Computed values

formula & symmetry & system & theory & remark & surface energy [J/m²] \\
\hline
Cs$_{2}$CdGeTe$_{4}$ & C2 & (2 0 -1) surface & r2SCAN+rVV10 & - & 0.1 \\
Ag3SnGe3SiP6 & I222 & (111) surface & r2SCAN+rVV10 & may be polar & 1.0 \\
CuZn$_{2}$Au$_{3}$Si$_{2}$Te$_{8}$ & P2 & (1 1 1) surface & r2SCAN & - & 0.2 \\
LiMg$_{2}$AlS$_{4}$ & I-4 & (1 1 0) surface & r2SCAN & - & 0.8 \\
WMoB$_{8}$ & P-6m2 & (10-12) surface & r2SCAN & - & 3.3 \\
Zn$_{2}$ZrTiN$_{4}$ & P3m1 & (01-12) surface & PBEsol & may be polar & 1.2 \\
MnNi$_{4}$Al$_{2}$Ge & R-3m & (01-15) surface & r2SCAN & - & 1.6 \\
LaS & P63/mmc & (21-30) surface & r2SCAN & - & 0.9 \\
PtGe2 & Fm-3m & (331) surface & r2SCAN & - & 0.8 \\
Na$_{4}$F & Cmcm & (0 1 0) surface & r2SCAN & - & 0.1 \\
Rb$_{2}$Sn$_{2}$S$_{3}$ & I2$_{1}$3 & (1 0 0) surface & r2SCAN+rVV10 & - & 0.3 \\
Pr$_{2}$Co$_{2}$Al & C2/c & (1 1 0) surface & r2SCAN & - & 1.1 \\
hexagonal NiSe & P6$_{3}$/mmc & (20-21) surface & r2SCAN & - & 0.8 \\
Zn$_{3}$Be$_{2}$Te$_{5}$ & C2 & (1 0 -2) surface & r2SCAN & - & 0.4 \\
AlTi$_{2}$AsO$_{8}$ & C222 & (1 0 1) surface & r2SCAN & - & 0.9 \\
YZrTaN$_{4}$ & Pnma & (0 1 0) surface & PBEsol & - & 1.4 \\
Sr$_{2}$Ta$_{2}$O$_{7}$ & Fd-3m & (3 3 1) surface & r2SCAN & may be polar & 1.5 \\
Sc$_{2}$Al$_{4}$WO$_{12}$ & R-3 & (11-20) surface & r2SCAN & - & 1.5 \\
CsNaY$_{3}$(O$_{2}$)F$_{9}$ & P-6m2 & (0001) surface & r2SCAN+rVV10 & - & 0.7 \\
pseudowollastonite-type SrGeO$_{3}$ & - & (1 1 0) surface & r2SCAN & - & 0.8 \\
Zn$_{8}$Si$_{18}$O$_{41}$(BO$_{3}$)$_{2}$ & C2 & (1 0 0) surface & r2SCAN & - & 1.0 \\
MgCo2O4 & Fd-3m & (311) surface, no spin & r2SCAN & - & 2.2 \\
Zn$_{2}$Ge$_{5}$N$_{8}$ & Pmn2$_{1}$ & (0 1 0) surface & r2SCAN & - & 1.2 \\
La$_{3}$Lu$_{5}$Pd$_{4}$ & Pm & (0 0 1) surface & r2SCAN & - & 0.9 \\
CsTaW2N6 & I41/a & (100) surface & r2SCAN & - & 0.7 \\
Hf$_{3}$VB$_{8}$ & P6/mmm & (10-14) surface & r2SCAN & - & 2.7 \\
BeSiP$_{2}$ & I-42d & (1 0 0) surface & r2SCAN & - & 1.4 \\
Hf8O15 & Imm2 & (101) surface & r2SCAN & - & 1.3 \\
HfTi5GaBiH2 & P4/mmm & (113) surface & PBEsol & - & 1.6 \\
RuAs & P6$_{3}$/mmc & (10-11) surface & r2SCAN & - & 0.7 \\
Sr$_{2}$Pd$_{9}$Sb$_{3}$ & C2/c & (1 0 -1) surface & r2SCAN & - & 0.9 \\
Co$_{2}$Fe$_{4}$TeSe$_{5}$ & Pm & (0 0 1) surface & r2SCAN & - & 0.0 \\